DFT results

crystal  symmetry  method  formation energy [eV per atom]  expt.
Fe3Ir2Pd  P4/mmm  r²SCAN  -0.18  -
TaPt7  C2/m  r²SCAN  -0.44  -
Sr3Pd4Sn4  C2/m  r²SCAN  -0.75  -
MgCu4Zn8  I4/mmm  r²SCAN  -0.12  -
NaBi5Ta4O18  Cm  r²SCAN  -2.31  -
Ca4MnNb3N8  R-3m  r²SCAN  -1.25  -
rock-salt MnTe  Fm-3m  r2SCAN+rVV10  -0.51  MnTe (P63/mmc): formation enthalpy -108.7 kJ/mol (298 K)
Ba4Ag3Zn  Pmm2  r²SCAN  -0.23  -
Tl3NbO4  Imm2  r²SCAN  -1.72  -
LiLa2Ir4Ge3  P-4m2  r²SCAN  -0.82  -
AgAu6Bi  P4/mmm  r²SCAN  0.04  -
Mg2Ir5AlP2  P4/mbm  r²SCAN  -0.60  -
Pt2SbAs  P3m1  r²SCAN  -0.37  -
Cs2OsH7  C2/c  r²SCAN  -0.19  -
ordered Ba3PBr1.5Cl0.5  C2/m  r2SCAN+rVV10  -1.92  -
SrCu2GeSe4  I222  r²SCAN  -0.77  -
CsTl3Po2  Immm  r2SCAN+rVV10  -0.45  -
LaCeAg2O2Te2  P4mm  r²SCAN  -2.08  -
ordered Sr0.5Ca0.5Ni  Amm2  r²SCAN  -0.01  -
K2DyBiS4  P2/m  r2SCAN+rVV10  -1.58  -
La3Fe2Sn7  Cmmm  r²SCAN  -0.48  -
YRhGa5  P4/mmm  r²SCAN  -0.62  -
Y2As  Cmcm  r2SCAN+rVV10  -1.10  -
YMg2Zn10  Fmmm  r²SCAN  -0.15  -